Calculated properties

Formula & Space group & Case & Method & Remark & Result \\
\hline
monoclinic strontium calcium hafnium oxide (SrCa₃Hf₄O₁₂) & #6 & vacant Sr site, under the most favorable growth conditions for the defect & r²SCAN with HSE06 band edges & further charges may be stable & formation energy with Fermi level at valence band top (charge +4) 1.65 eV; formation energy with Fermi level at valence band top (charge +3) 1.24 eV; formation energy with Fermi level at valence band top (charge +2) 1.87 eV; formation energy with Fermi level at valence band top (charge +1) 2.96 eV; formation energy with Fermi level at valence band top (charge 0) 4.25 eV; formation energy with Fermi level at valence band top (charge -1) 4.73 eV \\
trigonal CoS₂O₆F₂ & #147 & - & r²SCAN+U+rVV10 & - & exfoliation energy 12.3 meV/Å²; exfoliation energy 24 meV/atom; layer ionisation energy 7.56 eV; layer electron affinity 3.80 eV \\
Zn2P2Se6 & R-3 & (0001) surface, ending in 3 Se over P & r²SCAN+rVV10 & - & surface energy 0.15 J/m² \\
tetragonal Tl₅Se₂I & #140 & (001) facet, half a plane of I termination above 2 Tl, from the bulk band edges & HSE & - & ionization potential 4.63 eV \\
monoclinic copper gallium fluoride (CuGaF₆) & #12 & - & HSE & - & computed layer band gap 4.03 eV \\
cubic intermetallic Y₆Pt₁₃Al₄ & #229 & (110) facet, 2 Y termination above 4 Pt & r²SCAN & - & work function 3.60 eV \\
InGaZnO4 & P2/m & N on O's site next to a vacancy of Zn, an ordered alloy & HSE & the host may rearrange around N_O–v_Zn(+5); N_O–v_Zn(+5) may not be converged; N_O–v_Zn can rearrange into a lower defect; N_O(+4) may not be converged; the host may rearrange around v_Zn(+1); a lower state of v_Zn(+1) may be missing & binding energy (positive if they attract) (N_O(+4) + v_Zn(+1) → N_O–v_Zn(+5)) 3.53 eV \\
β-SnB₄O₇ & - & excess electron self-trapped as a small polaron & r²SCAN & - & level below conduction band 1.71 eV; distortion energy 1.71 eV; hopping barrier 0.00 eV \\